{"compound": "the gas-phase oxidative addition Pt(CH3)2(CO) + NH3 → PtH(CH3)2(NH2)(CO)", "method": "ωB97X-D3(BJ)", "entropy of activation at 298 K and 1 bar (singlet pathway, from separated reactants) [J/(mol K)]": -156.3, "ZPVE term in the enthalpy barrier for the singlet channel with respect to infinitely separated reactants [kJ mol⁻¹]": -0.8}
{"compound": "gas-phase conversion of Al(CH3)3 to Al(CH3)2(OOH) via protonolysis by H2O2 with release of CH4", "method": "ωB97X-D3(BJ)", "entropy of activation at 298 K and 1 bar (singlet pathway, from separated reactants) [J/(mol K)]": -158.2, "ZPVE term in the enthalpy barrier for the singlet channel with respect to infinitely separated reactants [kJ mol⁻¹]": -1.7}